According to HSE06, cubic AuCo$_4$GaS$_8$ (F-43m) (at p = 4 GPa) has a theoretical smallest direct gap of 2.066 eV.

At the WC level, In3Te2S (P-3m1) (remark: doubtful: it includes the strain energy of another functional's geometry) shows an energy of formation of -0.37 eV/atom.

According to LDA, tetragonal Mn$_2$PtPd$_5$ (P4/mmm) (in the Mn$_2$PtNi$_5$ lattice) has a net moment of 0.95 μB/atom.

At the r²SCAN level, hexagonal LiCo$_2$ (P6$_3$/mmc) (FM) shows a density of states within about 0.4 eV of the Fermi level of 0.692 states/eV per atom, a spin polarisation near the Fermi level of -64.99 % and a largest spin moment on one atom of 1.834 μB.